Calculated properties

## ordered CsK₀.₅Rb₀.₅O₂Cl (No. 8)
PBEsol results
Γ-point frequency of the computational cell's topmost phonon branch: 1185 cm⁻¹
mixing energy relative to CsRbO₂Cl and CsKO₂Cl in the Cm structure: 0.578 meV per atom

## sodium manganese tin sulfide (Na₂MnSnS₄) (No. 82), biaxially strained by +2% in the (001) plane
r2SCAN results
Γ-point frequency of the computational cell's topmost phonon branch: 354.0 cm⁻¹
largest single-site spin moment (m_max): 4.335 μ_B
strain energy per atom: 1.201 meV per atom
mean in-plane normal stress in the tension-positive convention: 0.406 GPa

## AgGa₂AsTe₂ (No. 119)
r2SCAN results
Γ-point frequency of the computational cell's topmost phonon branch: 248.4 cm⁻¹

## ordered In₀.₇₅Al₀.₂₅Sb₀.₅As₀.₅ (No. 25)
r2SCAN results
Γ-point frequency of the computational cell's topmost phonon branch: 321.7 cm⁻¹
mixing energy relative to In₃AlAs₄ and In₃AlSb₄ in the Pmm2 structure: 26.01 meV per atom

## Ba4RhAsBrCl (P2/m)
r²SCAN+D3(BJ) results
Γ-point frequency of the computational cell's topmost phonon branch: 155.8 cm⁻¹
mixing energy relative to Ba₄RhAsBr₂ and Ba₄RhAsCl₂ in the P2/m structure: -2.207 meV per atom

## ordered Fe₂Sb₀.₇₅As₀.₂₅ (No. 107)
SevenNet-l3i5 (machine-learned potential) results
Γ-point frequency of the computational cell's topmost phonon branch: 246.8 cm⁻¹
mixing energy relative to Fe₂As and Fe₂Sb in the P4/nmm structure: 2.750 meV per atom

## NaSr₂AcTe₃Se (No. 6)
HSE06 results
Γ-point frequency of the computational cell's topmost phonon branch: 156.5 cm⁻¹
mixing energy relative to NaSr₂AcTe₄ and NaSr₂AcSe₄ in the P2/m structure: 4.959 meV per atom

## KAgAcScSe₄ (No. 10)
r2SCAN results
Γ-point frequency of the computational cell's topmost phonon branch: 232.8 cm⁻¹

## intermetallic SrMgCdSn₂ (No. 22)
PET-MAD-S 1.6 (machine-learned potential) results
Γ-point frequency of the computational cell's topmost phonon branch: 226.7 cm⁻¹

## NiO (Cmcm)
MACE-MPA-0 (machine-learned potential) results
Γ-point frequency of the computational cell's topmost phonon branch: 545.6 cm⁻¹

## BaPbGa₂Al₂Se₈ (No. 89)
PBEsol results
Γ-point frequency of the computational cell's topmost phonon branch: 386.7 cm⁻¹
mixing energy relative to PbGaAlSe₄ and BaGaAlSe₄ in the P4/nbm structure: 2.875 meV per atom

## lead disulfide (PbS₂) (No. 58)
PET-OMat-S (machine-learned potential) results
Γ-point frequency of the computational cell's topmost phonon branch: 469.9 cm⁻¹